Computed values

Task: estimate the PBE result for PtZnSn2 in P-3m1, #164.
Answer: lattice parameter a 4.398 Å and c-axis lattice parameter 5.223 Å